First-principles data

Task: estimate the r2SCAN result for a substitutional Mn impurity at the vanadium site in B2 VRu (Pm-3m, no. 221) (1 out of 16).
Answer: lattice constant a 2.996 Å, mean distance from the doped site to its 8 nearest neighbours 2.637 Å and change in volume per atom 1.000 %

Q: What does PBEsol give for a substitutional Sn impurity at the Al site (site 1 of 2) in AgAl₄ (I4/m, no. 87) (1 out of 32)?
A: The lattice constant a is 6.407 Å, the lattice constant c is 4.052 Å, the mean distance from the doped site to its 12 nearest neighbours is 2.956 Å and the change in volume per atom is 1.551 %.

Q: What does PBEsol give for a film with its surfaces parallel to the (110) planes of Ta₃W (thickness t ≈ 9 Å)?
A: The lattice constant a is 4.585 Å, the lattice constant b is 6.485 Å, the mean distance to the nearest neighbour is 2.720 Å and the height between the outermost atoms is 6.823 Å.

Q: What does r2SCAN give for SrCuGe (P-6m2, no. 187)?
A: The lattice constant a is 4.167 Å and the lattice constant c is 4.661 Å.

Q: What does r2SCAN give for a substitutional Sb impurity at the As site in MgPt₅As (P4/mmm, no. 123) (1 out of 4)?
A: The lattice constant a is 3.956 Å, the lattice constant c is 7.238 Å, the mean distance from the doped site to its 8 nearest neighbours is 2.619 Å and the change in volume per atom is 1.857 %.

Q: What does HSE06 give for Sc substituting for La in fergusonite LaNbO4 (C2/c) (25% Sc)?
A: The lattice constant a is 7.239 Å, the lattice constant b is 11.34 Å, the lattice constant c is 5.159 Å, the mean distance from the doped site to its 8 nearest neighbours is 2.321 Å and the change in volume per atom is -5.735 %.

Task: estimate the r2SCAN result for a substitutional Ag impurity at the Pd site in Y₃Pd₂Al₇ (R-3m, no. 166) (1 out of 8).
Answer: lattice constant a 5.498 Å, lattice constant c 25.96 Å, mean distance from the doped site to its 6 nearest neighbours 2.659 Å and change in volume per atom 0.335 %

Q: What does PBEsol give for Al substituting for Pt in Fe2CoPt (P-6m2) (25% Al)?
A: The lattice constant a is 2.597 Å, the lattice constant c is 8.280 Å, the mean distance from the doped site to its 12 nearest neighbours is 2.626 Å and the change in volume per atom is -1.996 %.